Mo(110), with half a layer of O in threefold hollows (2×1), surface Mo atom (bonded to O and 10 Mo, and to N of the adsorbate; 1.0 Å below the adsorbate-free surface's top heavy atom) beside reacted N2O (split into N2 (on Mo) and O (on Mo)), coverage 0.89 per nm² | PBEsol ΔSCF on r²SCAN+rVV10 geometries (remark: other products may be lower) | Mo 3d5/2 BE (vs. EF, one-point calibration to experiment) 228.03 eV | Mo 3d5/2 relative binding energy (substrate line set to zero) 0.13 eV